Crystal & Space group & Theory & Remark & Result \\
\hline
RbScTe2 & R-3m & PET-MAD-S 1.6 (machine-learned potential) & - & Voigt–Reuss–Hill shear modulus 20.97 GPa; VRH Young's modulus 51.76 GPa; second-order elastic constant C$_{11}$ 60.74 GPa; second-order elastic constant C$_{12}$ 14.82 GPa; second-order elastic constant C$_{13}$ 20.42 GPa; second-order elastic constant C$_{33}$ 59.67 GPa \\
rhombohedral SrGeS$_2$ & R$\bar{3}$m, #166 & PET-OMat-S (machine-learned potential) & - & Voigt–Reuss–Hill shear modulus 33.76 GPa; VRH Young's modulus 84.02 GPa; second-order elastic constant C$_{11}$ 93.75 GPa; second-order elastic constant C$_{12}$ 27.90 GPa; second-order elastic constant C$_{13}$ 39.60 GPa; second-order elastic constant C$_{33}$ 91.89 GPa \\
cubic OsPdSb & F$\bar{4}$3m, #216 & PET-OMat-S (machine-learned potential) & - & Voigt–Reuss–Hill shear modulus 43.33 GPa; VRH Young's modulus 119.8 GPa; second-order elastic constant C$_{11}$ 229.9 GPa; second-order elastic constant C$_{12}$ 139.9 GPa; second-order elastic constant C$_{44}$ 42.27 GPa; Poisson's ratio (Hill) 0.383 \\
trigonal BaCa$_2$As$_2$ & P$\bar{3}$m1, #164 & PBEsol & - & Voigt–Reuss–Hill shear modulus 21.40 GPa; VRH Young's modulus 54.20 GPa; second-order elastic constant C$_{11}$ 67.41 GPa; second-order elastic constant C$_{12}$ 31.10 GPa; second-order elastic constant C$_{13}$ 26.76 GPa \\
Pt2CuAl & Cmmm & PET-MAD-S 1.6 (machine-learned potential) & - & Voigt–Reuss–Hill shear modulus 83.61 GPa; VRH Young's modulus 218.1 GPa; total-energy difference E − E_I4/mmm 55.86 meV atom⁻¹; Poisson's ratio (Hill) 0.304; v$_L$ (polycrystal) 4.539 km/s; polycrystalline transverse sound velocity 2.408 km/s \\
tetragonal Ba$_2$MgS$_2$Br$_2$ & I4/mmm, #139 & PET-OMat-S+D3(BJ) (machine-learned potential) & - & Voigt–Reuss–Hill shear modulus 19.13 GPa; VRH Young's modulus 49.27 GPa; second-order elastic constant C$_{11}$ 76.21 GPa; second-order elastic constant C$_{12}$ 24.04 GPa; second-order elastic constant C$_{13}$ 20.46 GPa; second-order elastic constant C$_{33}$ 67.62 GPa \\
wurtzite aluminum monophosphide & - & PBEsol & - & Voigt–Reuss–Hill shear modulus 44.30 GPa; VRH Young's modulus 113.6 GPa; second-order elastic constant C$_{11}$ 152.2 GPa; second-order elastic constant C$_{12}$ 60.99 GPa; second-order elastic constant C$_{13}$ 45.78 GPa; second-order elastic constant C$_{33}$ 172.3 GPa \\
orthorhombic NbCu$_2$ & Immm, #71 & PET-MAD-S 1.6 (machine-learned potential) & doubtful: it relaxed to a cell whose proportions differ from the given one's by over 8% & Voigt–Reuss–Hill shear modulus 55.80 GPa; VRH Young's modulus 149.1 GPa; Poisson's ratio (Hill) 0.336; v$_L$ (polycrystal) 5.046 km/s; polycrystalline transverse sound velocity 2.508 km/s; θ$_D$^el 349.9 K \\
tetragonal BeOsSn & I4mm, #107 & MACE-MPA-0 (machine-learned potential) & - & Voigt–Reuss–Hill shear modulus 91.07 GPa; VRH Young's modulus 240.2 GPa; second-order elastic constant C$_{11}$ 308.3 GPa; second-order elastic constant C$_{12}$ 178.3 GPa; second-order elastic constant C$_{13}$ 166.0 GPa; second-order elastic constant C$_{33}$ 353.3 GPa \\
BaMgB2O5 & C2 & SevenNet-0+D3(BJ) (machine-learned potential) & - & Voigt–Reuss–Hill shear modulus 24.38 GPa; VRH Young's modulus 63.63 GPa; Poisson's ratio (Hill) 0.305; v$_L$ (polycrystal) 4.862 km/s; polycrystalline transverse sound velocity 2.575 km/s; θ$_D$^el 362.4 K \\
rhombohedral V$_2$CuC & R$\bar{3}$m, #166 & PET-OMat-S (machine-learned potential) & - & Voigt–Reuss–Hill shear modulus 88.15 GPa; VRH Young's modulus 223.1 GPa; second-order elastic constant C$_{11}$ 318.1 GPa; second-order elastic constant C$_{12}$ 74.52 GPa; second-order elastic constant C$_{13}$ 103.2 GPa; second-order elastic constant C$_{33}$ 235.0 GPa \\
orthorhombic ordered In$_{0.4}$Ga$_{0.6}$N & Imm2, #44 & PET-MAD-S 1.6 (machine-learned potential) & - & Voigt–Reuss–Hill shear modulus 82.16 GPa; VRH Young's modulus 211.1 GPa; Poisson's ratio (Hill) 0.285; Vickers hardness H$_V$ from an empirical formula 12.41 GPa; v$_L$ (polycrystal) 6.467 km/s; polycrystalline transverse sound velocity 3.547 km/s \\